- monoclinic Al2Ga4NP3As2 [Pm, #6]: PBE0 (remark: doubtful: it includes the strain energy of another functional's geometry) ΔE_mix vs. Pm Ga6NP3As2 and Pm Al6NP3As2 1.244 meV per atom